Calculated properties

With hybrid DFT (HSE06), we obtain for Ga3SiCN3 (space group Pm) a net magnetization of 0.00 μB/atom.
With DFT (LDA), we obtain for Ba2IrNi (space group Amm2) a net magnetization of 0.00 μB/atom.
Calculations on InIr2Tb2 (space group C2/c) with DFT (r2SCAN) (remark: 4f moments left out) yield a net magnetization of 0.00 μB/atom.
Calculations on Mn2Sn3O8 (space group P63mc) with r2SCAN+U yield a net magnetization of 0.00 μB/atom.